First-principles data

NbW₃S₃Se₅ [P3m1], -1% (0001) biaxial strain
functional: HSE06+D3(BJ)
calculated bandgap energy: 0.00 eV

AgTi7 [Fm-3m]
functional: revTPSS
calculated bandgap energy: 0.00 eV

Tl₂Pd₃Se₄ [Fmmm]
functional: DFT (LDA)
calculated bandgap energy: 0.00 eV

TiTlBr6 [R-3], on the lattice of TiInBr6
functional: MVS
calculated bandgap energy: 0.00 eV

Cs3PSeS2 [Cm], Cm order with 33% unlike pairs
functional: hybrid DFT (HSE06)
calculated bandgap energy: 3.08 eV

GaAl₃BP₅ [R3m], +0.5% (101̄0) biaxial strain
functional: GW (G0W0 from PBEsol)
calculated bandgap energy: 1.75 eV

YAgO₂ [P6₃/mmc]
functional: r²SCAN-L
calculated bandgap energy: 2.68 eV

Ag₂TaPO₆ [C2/m]
functional: hybrid DFT (HSE06)
calculated bandgap energy: 4.00 eV

Mo₃Cr₂ [P4/mmm]
functional: DFT (LDA)
calculated bandgap energy: 0.00 eV

Cd2Sn3ZnO6 [P4mm]
functional: hybrid DFT (HSE06)
calculated bandgap energy: 1.39 eV

Ta₄SnC₂As [P6̄m2], +2.4% biaxial strain in (0001), no Poisson relaxation
functional: hybrid DFT (HSE06)
calculated bandgap energy: 0.00 eV

C₄H₄O₂ [P2₁], +3% biaxial strain in (001), no Poisson relaxation
functional: HSE06+D3
calculated bandgap energy: 5.11 eV

MnCo₄Pt [P2/m], +4.5% strain along the [100] axis, no transverse cell relaxation
functional: DFT-PBEsol
calculated bandgap energy: 0.00 eV

C₁₀H₁₀O₂S₂ [C2/c], +1.5% (010) biaxial strain
functional: DD-r²SCANH
calculated bandgap energy: 6.38 eV

ScCo₂TaO₆ [R3]
functional: HSE12s
remark: doubtful: the cells may be in different spin or electronic states, so their differences needn't come from the stated change
calculated bandgap energy: 1.83 eV

SrLaAgS₂Se [Cmcm]
functional: OFR2
calculated bandgap energy: 1.97 eV

Sc₃InO [Pm3̄m]
functional: LAK
calculated bandgap energy: 0.00 eV

Mg₂CuInS₄ [I4̄2m]
functional: r²SCAN-L
calculated bandgap energy: 1.36 eV

cubic perovskite BZO, -1% (110) biaxial strain
functional: hybrid DFT (HSE06)
calculated bandgap energy: 4.67 eV
lab value: unstrained BaZrO3 (cubic perovskite, Pm-3m): band gap 5.3 eV

HfCr₂N [Cmmm]
functional: PBEsol+DMFT
calculated bandgap energy: 0.00 eV

Mg₄Pt₃Hg [P4/mmm]
functional: hybrid DFT (HSE06)
calculated bandgap energy: 0.00 eV

Sc6SnGeSe4 [C2/m], on the lattice of Sc6SnGeS4
functional: hybrid DFT (HSE06)
calculated bandgap energy: 0.00 eV

Sn₃SiS₄Se₄ [P2/m], at the lattice parameters of Sn₃GeS₄Se₄
functional: evGW0@r²SCAN
calculated bandgap energy: 1.63 eV

AlGa₃Sn₄S₄ [Pm], at p = 3 GPa
functional: hybrid DFT (HSE06)
calculated bandgap energy: 0.00 eV

FeNi2S4 [Fd-3m], on the lattice of FeCr2S4
functional: optB86b-vdW
remark: doubtful
calculated bandgap energy: 0.00 eV

C₄H₇BrINS₂ [Cc], -4.5% strain along the [100] axis, no transverse cell relaxation
functional: DFT (LDA)
calculated bandgap energy: 2.36 eV

MgCu2-type ScNi₂, at p = 10 GPa
functional: r²SCAN+rVV10
calculated bandgap energy: 0.00 eV

CaReSb₂ [P4/nmm]
functional: HSEsol
calculated bandgap energy: 0.00 eV

Sr₂InBi₅ [Cmmm], under +4.5% shear between [100] and [010]
functional: HISS
remark: doubtful: it relaxed to a cell whose proportions differ from the given one's by over 8%
calculated bandgap energy: 0.00 eV

C₆H₆BIO₂ [P1̄], at p = 1.5 GPa
functional: HSE06+D3
calculated bandgap energy: 4.20 eV

ZnSiPSb [Cc], at the lattice parameters of ZnSiPAs
functional: hybrid DFT (HSE06)
calculated bandgap energy: 1.12 eV

SnPd₃Te₆ [R3m]
functional: DFT (r2SCAN)
calculated bandgap energy: 0.00 eV